Calculated properties

the aqueous conversion of [La(NH2OH)(OH)(H2O)6]²⁺ (square antiprismatic, singlet, ligand bound by 1 amine N, protonated at O on N) to [La(NH2O)(H2O)7]²⁺ (capped square antiprismatic, singlet, ligand bound by 1 O on N and 1 amine N) (balanced by liquid water; ligand, in any protonation state: hydroxylamine) was studied in ωB97M-V/SMD//B3LYP-D4 with no outer waters (remark: not checked against measurements), where its change in standard Gibbs free energy at 25 °C equals -3.6 kJ/mol. the aqueous conversion of [Co(C6H12NO4)(H2O)2]⁺ (distorted octahedral, quartet, ligand bound by 2 alcohol OH, 1 amine N and 1 carboxyl O, protonated at coordinated alcohol O ×2) to [Co(C6H12NO4)(H2O)]⁺ (trigonal bipyramidal, quartet, ligand bound by 2 alcohol OH, 1 amine N and 1 carboxyl O, protonated at coordinated alcohol O ×2) (balanced by liquid water; ligand, in any protonation state: bicinate) was studied in PBE0-D3(BJ)/SMD//B3LYP-D4 with no outer waters (remark: not checked against measurements), where its change in standard Gibbs free energy at 25 °C equals 4.9 kJ/mol. the aqueous conversion of [Cu(C10H13N2O8)]⁻ (distorted octahedral, doublet, ligand bound by 2 amine N and 4 carboxyl O, protonated at carboxyl O) to [Cu(C10H13N2O8)(H2O)]⁻ (octahedral, doublet, ligand bound by 2 amine N and 3 carboxyl O, protonated at carboxyl O) (balanced by liquid water; ligand, in any protonation state: ethylenediaminetetraacetate) was studied in LC-ωPBE-D3(BJ)/SMD//B3LYP-D4 with no outer waters (remark: not checked against measurements), where its change in standard Gibbs free energy at 25 °C equals 18.2 kJ/mol. the aqueous conversion of [Ru(NH3)5(H2O)2]⁴⁺ (capped trigonal prismatic, singlet) to [Ru(NH3)5(H2O)]⁴⁺ (octahedral, triplet) (balanced by liquid water) was studied in ωB97M-V/SMD//B3LYP-D4 with no outer waters (remark: not checked against measurements), where its change in standard Gibbs free energy at 25 °C equals 10.9 kJ/mol.